First-principles data

## Al<sub>3</sub>PdNb<sub>2</sub> (P6<sub>3</sub>/mmc), Ti dopant on a Nb site, substituted fraction x = 1/12
MS0 results
remark: doubtful: it includes the strain energy of another functional's geometry
substitution energy: 0.1 eV

## MgZr3Pt2PdAl2 (Amm2)
DFT-LDA results
remark: doubtful: it includes the strain energy of another functional's geometry
formation energy: -0.9 eV per atom

## MoCuO<sub>4</sub>-III(010) surface, 4.8 Å slab
PBEsol+SOC results
remark: not the ground state
electron affinity: 6.7 eV

## TaSnTiSe<sub>6</sub> (P3m1), In dopant on a Sn site, substituted fraction x = 1/4
rVV10 results
substitution energy: 0.1 eV

## Y5ScP2As3Sb (Cm)
PET-OMat-S (machine-learned potential) results
transverse speed of sound in a polycrystal: 3.000 km/s
elastic Debye temperature: 341.9 K

## Zr4CuC2N (R-3m)
r²SCAN+D3(BJ)-ATM results
density of states within about 0.4 eV of the Fermi level: 0.459 states/eV per atom

## In<sub>2</sub>AuPd(110) surface (Fm-3m), 4.7 Å slab
TM results
work function: 4.4 eV

## Bi<sub>3</sub>CuO<sub>6</sub>(110) surface (P2/m), 12.6 Å slab
vdW-DF2 results
remark: doubtful: it includes the strain energy of another functional's geometry
surface energy: 0.7 J/m²